First-principles data

Calculations on an ordered monolayer of the phosphonic acid C4H11O3P (R-PO(OH)2 → RPO3* + H2, R = butyl) on bare Co(0001) (4.76 molecules per nm², 1 per cell) with r2SCAN+rVV10 on rev-vdW-DF2 geometries (remark: not checked against measurements) yield a SAM formation energy per molecule vs the unfunctionalized surface and gas-phase precursor (negative if exothermic) of -2.19 eV and a bare-surface work function Φ_0 of 5.12 eV.
Calculations on a C atom (bonded to 3 H and O; one of 4 alike) of gaseous tetramethoxotin (Sn(OMe)4) (isolated molecule) with r2SCAN on r2SCAN+rVV10 geometries yield a ground-state Bader charge of C of 0.47 e and a Bader charge on C in the core-hole state, including the charge of the hole of -0.57 e.